Calculated properties

Compound & Symmetry & Method & Result \\
\hline
BiSbTe & P3m1 & r2SCAN+rVV10 & density 7.62 g/cm³; energy above competing phases 77 meV/atom; cohesive energy 2.69 eV/atom; states at Fermi level 0.072 per eV per atom \\
Al3Ge2As3 & R3m & r2SCAN meta-GGA & volume 23 Å³/atom \\